According to hybrid DFT (HSE06), BaNi<sub>3</sub>(CO<sub>3</sub>)<sub>4</sub> [R32] has a calculated minimum direct band gap of 4.95 eV.
According to r2SCAN+rVV10, Cs4CuAgP2 [C2/m] has a Cu quadrupolar coupling constant C<sub>Q</sub> (absolute value) of 54.6 MHz, a Cu NQR frequency ν<sub>NQR</sub> (highest line) of 27.4 MHz, an electric field gradient (EFG) V<sub>zz</sub> at silver nuclei of -24.5 ×10²¹ V/m², a η<sub>Q</sub>(Ag) of 0.04, an electric field gradient (EFG) V<sub>zz</sub> at phosphorus nuclei of 2.51 ×10²¹ V/m² and a η<sub>Q</sub>(P) of 0.19.
At the hybrid DFT (HSE06) level, MnF<sub>3</sub> [P2<sub>1</sub>/c] shows a calculated E<sub>gap</sub> of 2.65 eV.
According to r2SCAN+rVV10, KTlCeBr<sub>6</sub> [P4<sub>2</sub>nm] has an electric field gradient (EFG) V<sub>zz</sub> at potassium nuclei of 0.30 ×10²¹ V/m², a η<sub>Q</sub>(K) of 0.20, a K quadrupolar coupling constant C<sub>Q</sub> (absolute value) of 0.434 MHz, a K NQR frequency ν<sub>NQR</sub> (highest line) of 0.218 MHz, an electric field gradient (EFG) V<sub>zz</sub> at thallium nuclei of 2.43 ×10²¹ V/m² and a η<sub>Q</sub>(Tl) of 0.18.
At the DFT (r2SCAN) level, Ba2SrO3 [P-3m1] shows an electron effective mass in the ab plane of 0.51 m_0 and an electron mass parallel to the c-axis of 0.58 m_0.
At the DFT (r2SCAN) level, Zn3Ga7 [C2/m] shows an interband imaginary permittivity ε″ at 3 eV of 5.0 and an interband imaginary permittivity ε″ at 5 eV of 1.0.
At the hybrid DFT (HSE06) level, MgFe<sub>3</sub>(PO<sub>4</sub>)<sub>3</sub> [P1] shows a calculated E<sub>gap</sub> of 1.50 eV.
At the DFT (r2SCAN) level, Sc<sub>12</sub>Cu<sub>5</sub>Sn [Immm] shows a formation enthalpy of -0.26 eV/atom.
According to r2SCAN+rVV10, C<sub>44</sub>H<sub>30</sub>N<sub>4</sub> [P-1] has a minimum hydrogen–nitrogen bond distance d<sub>min</sub> of 1.01 Å, a minimum carbon–hydrogen bond distance d<sub>min</sub> of 1.08 Å, a shortest C–C distance of 1.35 Å and a minimum carbon–nitrogen bond distance d<sub>min</sub> of 1.36 Å.
At the DFT (r2SCAN) level, Mg2SbN [R-3m] shows a lightness in the CIE L*a*b* color space of 77, an a* (CIELAB colour) of -5, a CIELAB b* of 6 and a metric chroma C*<sub>ab</sub> of 8.
According to r2SCAN + SOC, PbTh(PO4)2 [P-1] has a valence-band spin splitting Δ<sub>v</sub> of 0.00 meV, a linear-in-k valence-band spin-splitting parameter of 0.00 eV Å, a spin splitting Δ<sub>CB</sub> of 0.00 meV and a k-linear conduction-band spin-splitting coefficient of 0.00 eV Å.
According to r2SCAN+rVV10, CsNiUS3 [Cmcm] has an electric field gradient (EFG) V<sub>zz</sub> at cesium nuclei of 8.11 ×10²¹ V/m², a η<sub>Q</sub>(Cs) of 0.76, a Cs quadrupolar coupling constant C<sub>Q</sub> (absolute value) of 0.673 MHz, a Cs NQR frequency ν<sub>NQR</sub> (highest line) of 0.135 MHz, an electric field gradient (EFG) V<sub>zz</sub> at nickel nuclei of -4.91 ×10²¹ V/m² and a η<sub>Q</sub>(Ni) of 0.50.